Simulation summary

When Cu on the Sc sublattice at the Σ5 (210)[001] symmetric tilt GB of Cu3Au-type Al₃Sc (one segregated atom for every 1.12 nm² of boundary) is calculated with GGA-PBEsol (remark: not checked against measurements; the solute relaxes over 1 Å off that site), the segregation energy from a substitutional site in bulk Al3Sc (negative if bound) (most stable site) is -1.12 eV.